Computed values

We ran PBEsol on wurtzite GaN with Be on 8.33% of the cation sites and Sn on 8.33% of the cation sites (stress-free, one quasi-random Ga40Be4Sn4N48 cell) (remark: not checked against measurements) and found that its lattice constant a is 3.182 Å and its lattice constant c is 5.178 Å.

We ran r²SCAN on Pca2₁ HfO2 with 12.5% Sc on cation sites, compensated by vacancies on 3.12% of O sites ((111)-oriented film at -2% biaxial strain, single Hf28Sc4O62 special quasirandom structure) (remark: not checked against measurements) and found that its lattice constant a is 5.171 Å, its lattice constant b is 5.013 Å and its lattice constant c is 5.056 Å.

When CuSb3Ti5 [P63/mcm, #193] is calculated with r²SCAN, the lattice constant a is 8.146 Å and the lattice constant c is 5.478 Å. As measured, CuSb3Ti5 (P63/mcm) has a = 8.02, c = 5.515 Å (Hf5Sn3Cu type).

We ran r²SCAN+rVV10 on polar orthorhombic (Pca21) ZrO2 with Ge on 6.25% of the cation sites ((001)-oriented film at -1% biaxial strain, single Zr30Ge2O64 special quasirandom structure) (remark: not checked against measurements) and found that its lattice constant a is 5.243 Å, its lattice constant b is 4.992 Å and its lattice constant c is 5.100 Å.